First-principles data

Task: estimate the DFT (PBEsol) result for rhombohedral Sc2CoO (space group R-3m) (remark: without LO-TO splitting).
Answer: top zone-centre optical mode 398 cm-1

Task: estimate the PET-OMat-S (machine-learned potential) result for tetragonal ScInSe2 (space group P4/mmm) (remark: without LO-TO splitting).
Answer: top zone-centre optical mode 151 cm-1